Y<sub>2</sub>O<sub>2</sub>Se (yttrium oxyselenide) (P-3m1) by DFT (r2SCAN) => volumetric mass density 5.54 g/cm^3, decomposition energy ΔE<sub>d</sub> (compound minus competing phases) -87 meV per atom, cohesive energy E<sub>c</sub> 6.71 eV atom⁻¹
La<sub>4</sub>MgMo<sub>2</sub>O<sub>12</sub> (P-1) by r2SCAN+U => mean atomic volume 13.6 A^3/atom
MnFeGa<sub>2</sub> (P4/mmm) by DFT (r2SCAN) => G-modulus 65 GPa, Young's modulus E 165 GPa
CaCd<sub>2</sub>O<sub>3</sub> (Imm2) by hybrid DFT (HSE06) => calculated direct band gap 2.30 eV
V3GaN (Cmcm) by PBEsol+DMFT at 600 K, paramagnetic => effective mass enhancement from dynamical mean-field theory 1.34, Sommerfeld coefficient γ per formula unit from DMFT 13.6 mJ/(mol K²), DMFT local moment μ<sub>loc</sub> (instantaneous) 1.863 μ_B, long-lived local magnetic moment (DMFT) 0.24 μ_B, band gap of the paramagnetic state from DMFT 0.0 eV
Bi<sub>12</sub>TiO<sub>20</sub> (I23) by r2SCAN, Reuss's bound at 300 K => B<sub>R</sub> (300 K, r2SCAN) 57.1 GPa
double perovskite Sr<sub>2</sub>CoTeO<sub>6</sub> by r2SCAN+U => net spin moment 0.00 μB/atom
V<sub>3</sub>S (I-42m) by DFT (r2SCAN) => G-modulus 104 GPa, Young's modulus E 268 GPa